{"formula": "gas-phase protolysis Cu(acac)2 + HCl → Cu(acac)Cl + Hacac", "case": "Hacac: acetylacetone (enol), acac: acetylacetonate", "xc": "ωB97X-D3(BJ)", "reaction entropy ΔSr (298 K, 1 bar) [J/(mol K)]": 53.7, "ΣZPE(products) − ΣZPE(reactants) [kJ mol⁻¹]": 11.3}
{"formula": "gas-phase ligand-exchange reaction MoO₂I₂ + SiH₂Cl₂ → MoH(O)₂I + SiHCl₂I", "xc": "ωB97X-D3(BJ)", "reaction entropy ΔSr (298 K, 1 bar) [J/(mol K)]": 16.5, "ΣZPE(products) − ΣZPE(reactants) [kJ mol⁻¹]": -2.8}
{"formula": "the gas-phase ligand exchange Hf(N(CH3)2)4 + AlH3 → HfH(N(CH3)2)3 + AlH2(N(CH3)2)", "xc": "ωB97X-D3(BJ)", "reaction entropy ΔSr (298 K, 1 bar) [J/(mol K)]": 7.0, "ΣZPE(products) − ΣZPE(reactants) [kJ mol⁻¹]": 8.5}
{"formula": "gas-phase ligand-exchange reaction MoO₂Br₂ + SiCl₄ → MoO₂BrCl + SiBrCl₃", "xc": "ωB97X-D3(BJ)", "reaction entropy ΔSr (298 K, 1 bar) [J/(mol K)]": 18.5, "ΣZPE(products) − ΣZPE(reactants) [kJ mol⁻¹]": -0.3}
{"formula": "addition channel of the gas-phase MoOCl₃ + HCl reaction leading to Mo(OH)Cl₄", "xc": "ωB97X-D3(BJ)", "reaction entropy ΔSr (298 K, 1 bar) [J/(mol K)]": -149.2, "ΣZPE(products) − ΣZPE(reactants) [kJ mol⁻¹]": 12.6}
{"formula": "gas-phase ligand-exchange reaction CuI + SiH₂Cl₂ → CuCl + SiH₂ClI", "xc": "ωB97X-D3(BJ)", "reaction entropy ΔSr (298 K, 1 bar) [J/(mol K)]": 7.2, "ΣZPE(products) − ΣZPE(reactants) [kJ mol⁻¹]": -1.4}
{"formula": "protolytic ligand substitution of NbF₅(g) with (CH₃)₃CNH₂(g) that produces Nb((CH₃)₃CNH)F₄(g) and releases HF(g)", "xc": "ωB97X-D3(BJ)", "reaction entropy ΔSr (298 K, 1 bar) [J/(mol K)]": -18.8, "ΣZPE(products) − ΣZPE(reactants) [kJ mol⁻¹]": -9.0}
{"formula": "gas-phase oxidative addition of HI to Pt(CH₂CHCH₂)₂ to form PtH(CH₂CHCH₂)₂I", "xc": "ωB97X-D3(BJ)", "remark": "a species has a lower, rearranged form", "reaction entropy ΔSr (298 K, 1 bar) [J/(mol K)]": -140.8, "ΣZPE(products) − ΣZPE(reactants) [kJ mol⁻¹]": 14.7}
{"formula": "gas-phase insertion reaction of SiH₂ with GaF₃ giving Ga(SiH₂F)F₂", "xc": "ωB97X-D3(BJ)", "reaction entropy ΔSr (298 K, 1 bar) [J/(mol K)]": -131.7, "ΣZPE(products) − ΣZPE(reactants) [kJ mol⁻¹]": 17.4}
{"formula": "the gas-phase oxidative addition PtCl2(CO) + H2O → PtH(OH)Cl2(CO)", "xc": "ωB97X-D3(BJ)", "reaction entropy ΔSr (298 K, 1 bar) [J/(mol K)]": -146.5, "ΣZPE(products) − ΣZPE(reactants) [kJ mol⁻¹]": 4.3}
{"formula": "the gas-phase ligand exchange Al(CH3)2Cl + Al(C2H5)3 → Al(C2H5)(CH3)Cl + Al(C2H5)2(CH3)", "xc": "ωB97X-D3(BJ)", "reaction entropy ΔSr (298 K, 1 bar) [J/(mol K)]": 11.7, "ΣZPE(products) − ΣZPE(reactants) [kJ mol⁻¹]": 0.5}
{"formula": "the gas-phase ligand exchange SiCl(CH3)3 + SiH3N(CH3)2 → Si(CH3)3(N(CH3)2) + SiH3Cl", "xc": "ωB97X-D3(BJ)", "reaction entropy ΔSr (298 K, 1 bar) [J/(mol K)]": -7.1, "ΣZPE(products) − ΣZPE(reactants) [kJ mol⁻¹]": -0.7}